Calculated properties

When SnPd3Mg2(11-20) surface in P-3m1 (11.3 Å film) is calculated with r2SCAN, the surface energy σ is 1.06 J m-2.
We ran r²SCAN+D4 on a neutral missing strontium atom in CaSrSSe in R3m (28-atom cell, from the pure elements) and found that its E_f is 7.59 eV.
We ran HSE06 on Zn4Ag3Pt(110) surface in P4/mmm (10.2 Å film) and found that its work function Φ is 4.52 eV.
We ran HSE06 on a neutral niobium-on-titanium antisite defect in PdNbTi2 in P4/mmm (32-atom cell) and found that its D(E) averaged from about 0.4 eV below to about 0.4 eV above EF is 0.702 states/eV per atom.
We ran PBEsol on a palladium substitutional on scandium in rock-salt scandium monosulfide (1 in 16) and found that its D(E) averaged from about 0.4 eV below to about 0.4 eV above EF is 0.489 states/eV per atom.
We ran LDA on a nanosheet of SnNi2Te2 in P63/mmc (1 layer) and found that its work function Φ is 5.14 eV.
When the (11-20) surface of ZnInAsSe in R3m (4.2 Å film) is calculated with r²SCAN+SOC, the computed Eg (direct) is 2.241 eV.
When the (111) surface of RhIn2 in Fm-3m (10.9 Å film) is calculated with HISS, the D(E) averaged from about 0.2 eV below to about 0.2 eV above EF is 0.477 states/eV per atom.